Computed values

When P substituting for C in TaHf5CN5 (space group P3m1) (1 in 4) is calculated with r²SCAN (remark: doubtful: the cells may differ in a second way, such as a distortion that only some of them made, so their differences needn't come from the stated change), the density of electronic states g(E) within roughly 0.4 eV on either side of the Fermi level is 0.265 states/eV per atom.
We ran GGA-PBEsol on GeO8Si3 (space group #143) and found that its highest Γ-point phonon frequency of the simulation cell is 1203 1/cm.
When the (010) face of iron nickel boride (FeNiB2) (space group #31) (10.4-Å-thick slab) is calculated with GGA-PBEsol (remark: doubtful), the electron work function is 4.58 eV.
When zirconium tantalum carbide (ZrTaC2) (space group #123) is calculated with GGA-PBE, the mean atomic volume is 12.0 A^3/atom.
We ran r²SCAN on the (010) marcasite-type OsP2 surface (space group #58) (11.8-Å-thick slab) and found that its VBM depth below vacuum is 5.55 eV.
When Te_As (site 2 of 3) in AlAs3Ga5P3 (space group #6) (1 out of 6) is calculated with LDA (remark: doubtful: it includes the strain energy of another functional's geometry), the energy of substitution is 1.16 eV.
When the (111) surface of diamond-cubic Ge (space group Fd-3m) (6.7 Å film, hydrogen-capped) is calculated with GGA-PBE, the electron affinity (EA) is 4.08 eV.
When Cd_Mg in magnesium palladium phosphide (MgPd5P) (space group #123) (1 out of 4) is calculated with PET-OMat-S (machine-learned potential), the energy of substitution is 0.96 eV.
We ran revTPSS on the (11-20) face of indium aluminum antimonide (InAlSb2) (space group #160) (6.8-Å-thick slab) (remark: doubtful: it includes the strain energy of another functional's geometry) and found that its γ_surf is 0.47 J m⁻².
When the (010) Ru2S2SeSn surface (space group #7) (6.0-Å-thick slab) is calculated with LDA, the electron work function is 4.62 eV.
We ran PET-OMAD-S (machine-learned potential) on the (010) MnP-type PdSi surface (6.9-Å-thick slab) and found that its γ_surf is 1.52 J m⁻².
We ran PBE+D3(BJ) on a sheet of beta-GaS (space group P63/mmc) (3 layers) and found that its directional harmonic mean hole mass ⟨1/m_h*⟩⁻¹ is 4.915 m0.
We ran GGA-PBEsol on neutral As_i in Al3As3Ga2Sb2 (space group #1) (30 atoms/cell) and found that its largest host-atom relaxation distance is 1.425 Å.
We ran r²SCAN on a (001) film of WSi2 (about 8 Å thick, with As for the outermost Si) and found that its electron work function is 4.98 eV.
When the (0001) surface of hexagonal La2O3 (space group P-3m1) (12.4 Å film) is calculated with LDA, the theoretical E_g^dir is 4.010 eV. Experimentally, La2O3 (C-form, Ia-3) has an optical gap of 5.6 eV (film, onset of strong absorption, UV absorption edge).
We ran r2SCAN+rVV10 on neutral Te_Ta in MoS2TaTe2 (space group #187) (24 atoms/cell) (remark: doubtful) and found that its density of electronic states g(E) within roughly 0.4 eV on either side of the Fermi level is 0.359 states/eV per atom.